DFT results

Crystal & Space group & Case & observed & Method & Remark & net spin moment [μB per atom] \\
\hline
Ni2CrP2O9 & Iba2 & - & - & DFT (r2SCAN) & - & 0.00 \\
VSSe & P-6m2 & +1% biaxial strain in the (0001) plane & - & DFT (LDA) & - & 0.18 \\
hexagonal VNbS4 & P-6m2 & (0001) biaxial strain, ε = -2.4% & - & DFT (LDA) & - & 0.04 \\
orthorhombic RuIr & Cmmm & - & - & revPBE & - & 0.43 \\
Heusler TiCo2Mn & Fm-3m & shear strain of +1.2% between the [110] and [001] directions & - & DFT (LDA) & - & 1.25 \\
Cr4TiVC4 & C2/m & on the lattice of Cr4HfVC4 & - & DFT (r2SCAN) & - & 0.53 \\
hexagonal FeNiGe & P6_3/mmc & (11-20) biaxial strain, ε = +2.4% & - & DFT (LDA) & - & 0.53 \\
tetragonal Sr2ZrRuO6 & I4/m & uniaxial ε_[001] = +2%, ε_⊥ = 0 & - & DFT-PBE & - & 0.20 \\
tetragonal Ti2Rh3Co3 & P-4m2 & (001) biaxial strain, ε = +1% & - & DFT-PBE & - & 0.22 \\
Li2CoHfF8 & I-4 & - & - & DFT (r2SCAN) & - & 0.25 \\
CrTaTe4 & P2/m & spins ferromagnetic & - & vdW-DF-cx & - & 0.43 \\
L12 PtFe3 & Pm-3m & - & saturation moment per atom = 2.2 μB (Cu3Au (L1_2) type, ordered, extrapolated to 0 K, magnetization) & DFT-PBE & - & 2.14 \\
eta-Fe5Si3 & - & (0001) biaxial strain, ε = -2.4% & unstrained Fe5Si3 (D8_8 (Mn5Si3 type), P63/mcm): saturation moment per atom = 0.606 μB (0 K) & DFT (r2SCAN) & - & 1.05 \\
FeCo3PtNi3 & P4mm & -1% uniaxial strain along [001] & - & BLYP & - & 1.26 \\
hexagonal Mn2SeTe & P-6m2 & (0001) biaxial strain, ε = -1.6% & - & DFT (r2SCAN) & - & 0.00 \\
rhombohedral MnTi2HfO6 & R3 & - & - & DFT (LDA) & doubtful & 0.30 \\
Li2CdMn3O8 & R-3m & +3% biaxial strain in the (11-20) plane, other dimensions held & - & DFT-PBE & - & 0.64 \\
tetragonal Mn5NiSb5As4 & P4/n & - & - & DFT-PBE & - & 0.94 \\
hexagonal CsTiCl3 (cesium titanium trichloride) & P6_3/mmc & (0001) biaxial strain, ε = -1.5% & - & RPBE & doubtful & 0.24 \\
RbZrFeAs2 & I-4m2 & spins alternating (110) planes & - & DFT-PBEsol & - & 0.00 \\
trigonal Na2VF6 & P-3m1 & - & - & PBE+D3(BJ) & - & 0.11 \\
CrMnZnAl9 & P-6m2 & - & - & DFT-PBE & - & 0.23 \\
monoclinic SnMoCl4 & P2/m & - & - & WC & - & 0.37 \\
trigonal Ag2CoAl & P3m1 & - & - & revTPSS & doubtful & 0.30 \\